FeNi₆Zn [P4/mmm] by r²SCAN -> E_form -0.12 eV per atom
Cu₄MgNb₂Te₈ [C222], temperature: 600, bands: hse06, carriers: holes, doping: 19 by r2SCAN's bands fitted to HSE06's (with spin-orbit coupling) -> bandgap of the input band structure (HSE06 with SOC) 1.35 eV
Sb₃AsS₆ [Pmc2₁] by HSE -> calculated band gap 1.44 eV
PdIn [P2₁3] by r2SCAN+rVV10 -> volume 17.6 Å^3/atom
TlAgBi₂SnSe₂S₃ [P3m1] by r2SCAN+rVV10 -> volume 26.4 Å^3/atom
Ga2SbP [I-42d] by G₀W₀@r2SCAN (with r2SCAN's spin-orbit coupling added) -> calculated direct bandgap Eg,dir (G0W0 with SOC) 1.54 eV, lowest direct bandgap relative to the fundamental bandgap (one-shot GW with spin-orbit interaction) 0.00 eV
Mg2ZnGa [I4/mcm] by r²SCAN -> calculated band gap 0.00 eV
Cs₂Au₂Cd [Immm] by r2SCAN+rVV10 -> magnetic moment per atom 0.00 μB per atom
Sr₃Eu₃Mg₂Si₄O₁₆ [P2/c] by HSE -> calculated band gap 2.99 eV
BaLaScZrO₆ [Pc] by HSE -> calculated band gap 5.07 eV
Co₂AlGe₂ [P2/m] by r2SCAN+rVV10 -> Δω = ω(compressed) − ω0 of the highest Raman-active mode at 1% linear compression 20.3 cm^-1
C54-titanium disilicide by r²SCAN -> ratio of the second-largest to the largest principal plasma energy 0.99, solar absorptance of a flat surface 46 %, daylight transmittance at a film thickness of 10 nm 23 %, plasmonic figure of merit −ε′/ε″ at 633 nm 0.00, spectral reflectance at 633 nm 49 %, polarization-dependent reflectance difference (633 nm) 1 points
pyrite-type manganese diselenide by r²SCAN -> magnetic moment per atom 0.00 μB per atom [lab value: MnSe2 (P-3m1): saturation moment per atom = 1.3 μB (monolayer, film, approximate, MBE-grown on GaSe-seeded GaAs)]
Ti₃O₄ [P2₁/c] by r2SCAN+U -> volume 10.4 Å^3/atom
hafnium silicon telluride (HfSiTe) [P4/nmm] by r2SCAN+D4 -> incompressibility 49 GPa
TlBiHf2(BO3)4 [R-3] by r²SCAN -> magnetic moment per atom 0.00 μB per atom